{"formula": "complex of Ga(C2H5)F2 with Zn(C2H5)F formed when GaF3 and Zn(C2H5)2 exchange ligands in the gas phase", "case": "singlet spin state", "xc": "PW6B95-D3(BJ)//ωB97X-D3(BJ)", "remark": "not checked against measurements", "relative enthalpy at 298 K (vs. separated reactants) [kJ/mol]": -218.1}